r2SCAN meta-GGA gives the orthorhombic Ru<sub>6</sub>Ti<sub>5</sub>W(001) surface (Immm) (t<sub>film</sub> = 12.9 Å) a mean distance to the nearest neighbour of 2.599 Å, a distance between the film's outermost nuclei of 11.09 Å and a shortest distance between two atoms of 2.485 Å.

r2SCAN meta-GGA gives the rhombohedral Al<sub>4</sub>CuNi<sub>2</sub>(11-20) surface (R-3m) (t<sub>film</sub> = 4.1 Å) a mean distance to the nearest neighbour of 2.413 Å, a distance between the film's outermost nuclei of 2.240 Å and a shortest distance between two atoms of 2.388 Å.

DFT (PBEsol) predicts that a thin film exposing the (111) face of In<sub>2</sub>La<sub>6</sub>N (about 12 Å thick, orientation given in the ordered crystal's axes, with gallium in place of the outermost indium) has a mean distance to the nearest neighbour of 2.666 Å, a height between the outermost atoms of 8.651 Å and a distance from a replaced site to the nearest atom of the rest of the film of 3.264 Å.

r2SCAN+rVV10 gives a sheet of CaPb2O2Cl2 (C2/m) (1 layer) a mean distance to the nearest neighbour of 2.389 Å, a height between the outermost atoms of 3.759 Å, a lattice constant a of 3.816 Å and a lattice constant b of 12.69 Å.